LC-ωPBE gives a Ge dangling bond with three Ge back-bonds in the near-interface region of Ge(001) covered by GeO₂ (1.5 Å into the Ge from interface 2, total charge 0, reaction: Ge• + HF → Ge-F + H) (remark: one path at one site in one model; the released atom ends up bonded, not free; not checked against measurements) an energy of the final state relative to the neutral dangling bond alone and HF in the gas of 0.47 eV and a reaction energy from separated reactants to separated products of 1.50 eV.
RPBE predicts that a dangling bond on a Si atom back-bonded to three Si, near the interface between SiO₂ and Si-strained Si₀.₇₅Ge₀.₂₅(001) (0.8 Å into the Si0.75Ge0.25 from interface 2, total charge 0, reaction: Si• + HF → Si-F + H) (remark: one path at one site in one model; the released atom ends up bonded, not free; the products have a lower arrangement; not checked against measurements) has an energy of the final state relative to the neutral dangling bond alone and HF in the gas of 0.12 eV.